Q: What does HSE give for Si_Ga–V_Ga in cubic GaP (charge 0, spin 1, about Cs symmetry, nucleus: P with 4 Ga at 2.36 to 2.38 Å, 3.84 Å from the atom with the most spin, mean of 2 alike) (remark: the isotropic part lacks core polarization)?
A: The ³¹P A-tensor principal component of least magnitude is 8.87 MHz, the ³¹P principal hyperfine coupling constant (intermediate in magnitude) is 9.32 MHz and the largest-magnitude principal value of the ³¹P hyperfine tensor is 35.6 MHz.